DFT results

| Formula | Space group | Functional | Volume [Å³ per atom] |
|---|---|---|---|
| InGeTe3 | No. 162 | r²SCAN+rVV10 | 31.9 |